DFT results

lone Sn ad-atom on Ag(111), prior to any reaction with the substrate
functional: r2SCAN+rVV10
remark: this method missed its lab check
E_bind vs. free atom (> 0 if bound): 2.96 eV

amorphous InGaZnO_x (In/Ga/Zn molar ratio 2/1/2), O atom (bonded to 1 In, 1 Ga and 2 Zn; 2.93 Å from the defect) at an O vacancy holding one H (charge -1; as H on metal; the missing O was bonded to 1 Ga and 3 Zn; nearest metals Zn at 1.7 Å, Ga at 2.1 Å, Zn at 2.5 Å, Zn at 2.8 Å and In at 2.8 Å)
functional: HSE06 on r2SCAN geometries
remark: such values missed their lab check; a learned potential made the glass; it may ionize in a larger cell; metals trap two of the electrons, and in HSE06 such forms are almost never as stable as charge +1; the sign means little, as η is near 1
nuclear quadrupole coupling constant C_Q of ¹⁷O: 2.55 MHz

vacancy-compensated Ca-doped Pca2₁ HfO2, Ca on 6.25% of cation sites and vacancies on 3.12% of O sites, biaxially strained (+2%) (001) film, single Hf30Ca2O62 SQS, coherent polarization reversal by exchange of the polar and nonpolar spacer layers
functional: HSE06 on r2SCAN+rVV10 geometries
remark: not checked against measurements
polarization reversal barrier: 29.5 meV per formula unit

Ti(CH3)Cl2/TiN(100) with mixed N/Ti termination
functional: r2SCAN+rVV10//rev-vdW-DF2
remark: the same calculation in rev-vdW-DF2 missed its lab check
formation energy w.r.t. Ti(s) + CH4(g) + HCl(g) + H2(g): -4.22 eV

Cl interstitial in amorphous In-Ga-Zn-O (In:Ga:Zn = 10:1:1), where at net charge -1 it sits as a chloride ion forming 2.64 Å, 2.72 Å and 2.94 Å Cl–In bonds, electron chemical potential at the CBM, referred to (1/2)Cl2
functional: r2SCAN meta-GGA
remark: a learned potential made the glass; not checked against measurements; one site in one model; includes a lasting rearrangement of the glass
energy required to form the defect in charge state -1: -0.76 eV

cubic Y2O3, Sb on the Y site (SbY), Y site, CN = 6 (O), d_avg = 2.28 Å, M = 0 μB (q = -2), 1 μB (q = -3)
functional: DD-r2SCAN
remark: it has rearranged away from the named sites; one charge is never the lowest (negative U); the host itself traps this carrier about as well
(2-/3-) CTL above the VBM: 6.11 eV
(2-/3-) CTL below the CBM: 0.71 eV

F on O's site in amorphous InGaZnO4 (cooled at 270 K/ps), at an O site originally bonded to Ga at 1.82 Å, In at 2.14 Å, In at 2.32 Å
functional: HSE06 (relaxed in HSE06)
remark: a learned potential made the glass; not checked against measurements; one site in one model
Fermi level, counted upwards from the conduction band minimum, at which the ion takes two electrons and parts into a neutral O vacancy and a distant ion (charge +1): 0.43 eV

GaN(0001) with OH on three of every four top Ga atoms and H2O on the fourth, with adsorbed C2H6, molecular adsorbate, areal density 0.95 nm⁻²
functional: r2SCAN+rVV10
remark: the slab has an unscreened polarization field; the surface is metastable, as it has a lower form
total Bader charge summed over the adsorbate atoms, net of nuclear charge: 0.00 e
ΔE_vac on adsorption: -0.02 eV